Compound  System  Functional  Remark  ¹¹⁵In hyperfine tensor average (Axx + Ayy + Azz)/3 [MHz]  Smallest-magnitude eigenvalue of the In-115 hyperfine matrix [MHz]  Principal hyperfine parameter Aii of ¹¹⁵In (second largest in magnitude) [MHz]  A_max(¹¹⁵In) (hyperfine principal value of largest magnitude) [MHz]
glassy InGaZnO4  In atom (neighbours O at 2.13, 2.24, 2.27, 2.28 and 2.43 Å; nearest metal Ga at 2.98 Å; 2.12 Å from the defect) with the most spin in its sphere at an O vacancy (charge +1; the missing O was bonded to 1 In, 1 Ga and 1 Zn; nearest metals Ga at 1.8 Å, In at 2.1 Å, Zn at 2.7 Å, Zn at 3.0 Å and Ga at 3.4 Å)  DFT (r2SCAN)  not checked against measurements; a learned potential made the glass; this method's Ga and In couplings were 30 to 70% too small in two measured radicals; the isotropic part lacks core polarization; this form is never the stable one in HSE06  2506  2438  2444  2634